HSE06 gives CdHg4Se2STe2 [Cm] an energy of mixing from CdHg4Se3Te2 and CdHg4S3Te2 in the Cm structure of 2.782 meV/atom.

LDA gives pyrite-type SnO2 [Pa-3] a calculated band gap of 0.95 eV. As measured, SnO2 (rutile, P42/mnm) has a band gap of 3.59 eV.

HISS gives SrP4 [P21/c] a calculated smallest direct gap of 1.651 eV.

rVV10 gives WTi3SSe7 [P3m1] a lowest optical phonon at the zone centre (negative if imaginary) of 12.63 cm⁻¹.